## electron-impact fragmentation of CI3 gas into the cation CI2⁺ and the atomic anion I⁻
ωB97M-V//ωB97X-D3(BJ) results
remark: not checked against measurements
0 K thermochemical threshold energy: 7.13 eV

## rutile TiO2 (201)[010] symmetric tilt grain boundary
DFT-PBEsol results
remark: not checked against measurements; may depend on the cell's size
specific grain boundary energy: 1.003 J/m^2

## a-InGaZnO4 at a low density of 5.24 g/cm³, O atom (bonded to 1 In, 1 Ga and 1 Zn; to 1 In, 1 Ga and 2 Zn without the defect; 3.31 Å from the defect) at interstitial H (charge +1; as a hydroxyl; nearest metals In at 2.4 Å, In at 2.6 Å, Ga at 2.9 Å, Ga at 3.0 Å and Zn at 3.2 Å)
DFT-r2SCAN results
remark: such values missed their lab check; a learned potential made the glass
oxygen-17 quadrupolar coupling C_Q: 3.79 MHz
η (EFG): 0.26

## dehydrated amorphous SiO2 with 1.4 free OH groups per nm² and strained, exposed Si atoms, reaction C4H9S* → C4H8 + SH* at a full inhibitor layer of butanethiol (bound by BuSH → C4H9S* + H*; 0.7 per nm²), A = 1.45 nm² per cell
r2SCAN+rVV10 results
remark: one patch of a glass that a learned potential made; the slab has a lower form
partial charge of the reacting S atom at the transition state from Bader analysis: -1.32 e
partial charge of the reacting H atom at the transition state from Bader analysis: 0.20 e

## AuAl in P21/m, native gold interstitial (Au_i), β = 92°
r2SCAN + defect scattering theory results
remark: not checked against measurements
direction-averaged residual resistivity per atomic percent in the dilute limit: 11.2 μΩ cm per at.%
dρ_0,a/dc (c → 0): 14.6 μΩ cm per at.%
specific residual resistivity along the b axis (dilute limit): 11.6 μΩ cm per at.%
residual resistivity increase per at.% of defects along [001], dilute limit: 7.32 μΩ cm per at.%

## a-SiCN:H with 39 at.% H (modeled as Si36N22C28H54), one HF molecule, in the limiting constriction of one cell, whose centre lies 2.02 Å from the nearest atom of the undistorted network, shortest contact 1.86 Å for H···H
rev-vdW-DF2 on r2SCAN+rVV10 geometries results
remark: not checked against measurements; the glass is a bond-switching model; for the intact gas, which may also react with the glass; a lower path may be missing
permeation barrier (highest point on the lowest-barrier path through the glass, relative to the free gas): -0.11 eV
activation energy for diffusion, from the most stable site to the top of the easiest path through the glass: 0.56 eV

## gaseous SiF2(OH)2, name: difluorodihydroxysilane
ωB97M-V//ωB97X-D3(BJ) results
O 2p component of the MO emptied upon vertical ionization: 90 %
F 2p component of the MO emptied upon vertical ionization: 9 %
r.m.s. radius of the orbital that loses an electron on vertical ionisation: 1.6 Å

## 3C-silicon carbide in F-43m, tellurium on the carbon site (Te_C), in the q = +2 charge state
r2SCAN + T-matrix results
remark: not checked against measurements; the defect's scattering is probably a little low; a weak resonance can come from the cell's size
ν_res for phonon scattering: 4.1 THz

## H at an interstitial site in amorphous In-Ga-Zn oxide (In:Ga:Zn = 1:1:4 at. ratio), mean for oxygen sites bound to 4 Zn
DFT-r2SCAN results
remark: a learned potential made the glass; not checked against measurements
energy relative to the mean O site, charge state +1: -0.06 eV

## h-BN-like ZnO with 4.17% In and 2.08% compensating vacancies on the cation sublattice, constrained to be planar, cell and ions relaxed to zero stress, single Zn45In2O48 SQS cell
r2SCAN+rVV10 results
ECN of Zn: 4.4
average bond length of Zn: 2.023 Å
ECN of In: 4.8
average bond length of In: 2.102 Å
ECN of O: 4.3
average bond length of O: 2.027 Å

## monocation [Fe(C6H4N3)(H2O)5]⁺ in water solution, octahedral, quintet, ligand bound by 1 ring N; ligand, in any protonation state: benzotriazole
B3LYP-D4/C-PCM with 12 explicit outer waters results
⟨r(Fe–N_ring)⟩: 2.181 Å
mean Fe–O(H2O) bond length: 2.175 Å
number of solute–outer water hydrogen bonds with the solute as donor: 9
nHB accepted from outer-shell waters: 6

## second intermediate in the aqueous cleavage of the Si-N bond of Si(NH2)3-NHSiH3 (a cluster model of silicon nitride) by water (helped by NH4⁺), 3 further explicit waters, etchant at 1 mol/L, associative path; at this point: adduct
ωB97M-V/SMD//B3LYP-D4 results
Si–N(leaving group) Wiberg bond index: 0.77
intrinsic atomic orbital (IAO) charge on the Si center: 1.74 e
intrinsic atomic orbital (IAO) charge of the departing nitrogen: -1.18 e
Wiberg index of the Si–O bond just formed: 0.73

## Zr-alloyed BaTiO3 perovskite with 1 Zr on the Ti sublattice per 8 formula units, fully relaxed, R3m, pseudocubic setting, a ≤ b ≤ c
r2SCAN+rVV10 results
remark: this method missed its lab check; the cell is polar, so this may be a frozen ferroelectric's response
frequency of the a-polarised soft phonon: 171 1/cm
soft phonon frequency for polarization along b: 171 1/cm
soft-mode frequency (E ∥ c): 171 1/cm
fraction of the a-axis ionic permittivity due to the soft mode: 0.18
soft-mode fraction of the ionic dielectric constant along b: 0.18
relative contribution of the soft mode to the lattice dielectric constant along c: 0.18

## freestanding (101)-oriented HfO2 thin film 8 cation layers thick, cut from the ferroelectric orthorhombic Pca2_1 phase, polar axis along c, N-for-O substitution on the positive face and H⁺ adsorption on the negative face, 1 of each per 36 Å² cell
r2SCAN+rVV10 results
remark: not checked against measurements; sensitive to the arrangement of H
vacuum level difference between the polar faces (positive minus negative): 0.75 eV
change in ionization potential relative to the bare film (from the bulk VBM, averaged over both surfaces): -0.32 eV

## gas-phase dissociative electron attachment e⁻ + TaCl4(acac) → TaCl3(acac) + Cl⁻, acac: acetylacetonato
r2SCAN-D4//ωB97X-D3(BJ) results
remark: not checked against measurements
0 K thermochemical threshold energy: 0.09 eV

## Cl_O substitution in the Mo(110)/amorphous Al2O3/Mo(110) sandwich containing 6.2 extra O per nm², distance to the outermost electrode plane 1.5 Å, interface 1, neighbours: 1 Al, 3 Mo, sheet density 8.9×10¹³ cm⁻²
DFT-HSE06 results
remark: one site in one model; includes a wider rearrangement of the stack; not checked against measurements
formation energy with EF at the electrode Fermi level, relative to Cl2 and O2 molecules: 2.97 eV